Computed values

Within PBE0-D3(BJ)//ωB97X-D3(BJ), the metathesis reaction WO2(CH3)Cl + Al(CH3)3 → WO2(CH3)2 + Al(CH3)2Cl in the gas phase (remark: not checked against measurements; the saddle lies below the separated products) is found to have an activation enthalpy at 298 K relative to the separated reactants on the singlet surface of -51.9 kJ mol⁻¹.
Within PBE0-D3(BJ)//ωB97X-D3(BJ), the gas-phase abstraction Ru(acac)2(CO)2 + OH → Ru(CH3C(O)CHC(CH2)O)(acac)(CO)2 + H2O (acac: acetylacetonate) (remark: the same calculation in ωB97M-V missed its lab check on activation energies) is found to have a ΔH‡ (298 K, doublet path, vs. separated reactants) of -24.3 kJ mol⁻¹.
the gas-phase abstraction Sb(N(CH3)2)3 + NH2 → Sb(CH3NCH2)(N(CH3)2)2 + NH3 was studied in PBE0-D3(BJ)//ωB97X-D3(BJ) (remark: the same calculation in ωB97M-V missed its lab check on activation energies), where its ΔH‡ (298 K, doublet path, vs. separated reactants) equals -6.4 kJ mol⁻¹.
Within PW6B95-D3(BJ)//ωB97X-D3(BJ), the gas-phase protolysis Sc(Me-amd)Cp2 + HCOOH → Sc(Me-amd)(HCOO)Cp + CpH (Me-amd: N,N'-dimethylacetamidinate) (remark: the same calculation in ωB97M-V missed its lab check on activation energies) is found to have an activation enthalpy at 298 K relative to the separated reactants on the singlet surface of 28.8 kJ mol⁻¹.